First-principles data

CdHg2Zn2Se5 (R3m, rhombohedral) by r2SCAN+D3(BJ) -> hole conductivity effective mass (directional harmonic mean) 0.118 mₑ
LiIrSSe (R3m, rhombohedral) by vdW-DF2 -> hole conductivity effective mass (directional harmonic mean) 1.212 mₑ
Ba3Br2Cl4 (Amm2, orthorhombic) by TASK (remark: doubtful) -> hole conductivity effective mass (directional harmonic mean) 1.602 mₑ
BaSrC2O6 (P21/m) by r2SCAN (remark: doubtful) -> hole conductivity effective mass (directional harmonic mean) 2.908 mₑ
Li2AgPO4 (I-42m) by PBEsol+D3(BJ) (remark: doubtful) -> hole conductivity effective mass (directional harmonic mean) 1.508 mₑ
AsSb3Se4Te2 (Pm, monoclinic) by r2SCAN+rVV10 (remark: doubtful: the gap is so narrow that the bands may be inverted) -> hole conductivity effective mass (directional harmonic mean) 0.231 mₑ
Ca3SrTa2O9 (P6_3/m, hexagonal) by r2SCAN+D3(BJ) -> hole conductivity effective mass (directional harmonic mean) 2.737 mₑ, Γ-point frequency of the computational cell's topmost phonon branch 820.7 cm^-1
GaAsO3 (R3m) by TM (remark: doubtful: the cell isn't fully relaxed) -> hole conductivity effective mass (directional harmonic mean) 1.592 mₑ
Al3AsSb2 (Imm2, orthorhombic) by r2SCAN -> hole conductivity effective mass (directional harmonic mean) 0.227 mₑ
YScBi2O8 (P2, monoclinic) by mTASK (remark: doubtful) -> hole conductivity effective mass (directional harmonic mean) 2.648 mₑ
Cs2AsOF5 (I4mm, tetragonal) by PBEsol (remark: doubtful) -> hole conductivity effective mass (directional harmonic mean) 3.275 mₑ
Ag3TaSSe3 (R3m, rhombohedral) by rev-vdW-DF2 -> hole conductivity effective mass (directional harmonic mean) 0.670 mₑ, polycrystalline shear modulus in the Voigt-Reuss-Hill approximation 8.93 GPa, E_VRH 23.55 GPa, elastic constant C11 31.59 GPa, elastic constant C12 13.42 GPa
CdMg4S2Te3 (Cm, monoclinic) by SOGGA (remark: doubtful) -> hole conductivity effective mass (directional harmonic mean) 0.624 mₑ
Ca3BiBrCl2 (P4/mmm, tetragonal) by rVV10 -> hole conductivity effective mass (directional harmonic mean) 0.306 mₑ, polycrystalline shear modulus in the Voigt-Reuss-Hill approximation 20.39 GPa, E_VRH 50.62 GPa, elastic constant C11 76.39 GPa, elastic constant C12 9.49 GPa
Hg2SiS4 (I-42m, tetragonal) by PBEsol -> hole conductivity effective mass (directional harmonic mean) 0.880 mₑ, polycrystalline shear modulus in the Voigt-Reuss-Hill approximation 14.82 GPa, E_VRH 39.00 GPa, elastic constant C11 46.23 GPa, elastic constant C12 24.46 GPa
LiAgSc2S4 (I-4, tetragonal) by AM05 -> hole conductivity effective mass (directional harmonic mean) 2.079 mₑ
CaAl2C2 (P-3m1) by mBEEF -> hole conductivity effective mass (directional harmonic mean) 0.485 mₑ
SrSc2O4 (Ama2, orthorhombic) by r2SCAN (remark: doubtful) -> hole conductivity effective mass (directional harmonic mean) 4.797 mₑ
MgGa2SnN4 (I-42m, tetragonal) by r2SCAN -> hole conductivity effective mass (directional harmonic mean) 0.420 mₑ
BaRhSbO6 (P312, trigonal) by HISS -> hole conductivity effective mass (directional harmonic mean) 2.278 mₑ, largest local magnetic moment (spin contribution) 1.135 μ_B
Li2BeZnSb2 (P-4m2, tetragonal) by PBEsol -> hole conductivity effective mass (directional harmonic mean) 0.151 mₑ, polycrystalline shear modulus in the Voigt-Reuss-Hill approximation 31.33 GPa, E_VRH 77.94 GPa, elastic constant C11 96.77 GPa, elastic constant C12 22.27 GPa
RbRhSe2 (R-3m, rhombohedral) by r2SCAN-L -> hole conductivity effective mass (directional harmonic mean) 1.197 mₑ
YCuS2 (P3m1, trigonal) by PBEsol -> hole conductivity effective mass (directional harmonic mean) 0.409 mₑ, polycrystalline shear modulus in the Voigt-Reuss-Hill approximation 37.45 GPa, E_VRH 97.85 GPa, elastic constant C11 149.1 GPa, elastic constant C12 50.16 GPa
AgAlSe2O8 (C2/m, monoclinic) by r2SCAN (remark: doubtful) -> hole conductivity effective mass (directional harmonic mean) 5.350 mₑ
Mg2Cd2SeTe3 (Fmm2, orthorhombic) by LDA -> hole conductivity effective mass (directional harmonic mean) 0.261 mₑ
HgMg3S2Te2 (R3m) by optB88-vdW (remark: doubtful: the gap is so narrow that the bands may be inverted) -> hole conductivity effective mass (directional harmonic mean) 0.164 mₑ
Cs2Sn2Br5I (Amm2, orthorhombic) by PBEsol -> hole conductivity effective mass (directional harmonic mean) 0.053 mₑ, Γ-point frequency of the computational cell's topmost phonon branch 144.6 cm^-1
SrZnB2O5 (C2) by MVS (remark: doubtful) -> hole conductivity effective mass (directional harmonic mean) 2.630 mₑ
Na3Sr3Zn3Bi2As (Imm2, orthorhombic) by r2SCAN+D4 -> hole conductivity effective mass (directional harmonic mean) 0.210 mₑ, excess enthalpy over a mechanical mixture of F-43m NaSrZnBi and F-43m NaSrZnAs -8.087 meV atom⁻¹
K2ZnPbO4 (P2/m) by mBJ -> hole conductivity effective mass (directional harmonic mean) 1.964 mₑ
FrCsBaSrF6 (F-43m) by MS1 (remark: doubtful) -> hole conductivity effective mass (directional harmonic mean) 1.617 mₑ
CaSr4Se3S2 (Cm) by PBEsol -> hole conductivity effective mass (directional harmonic mean) 0.435 mₑ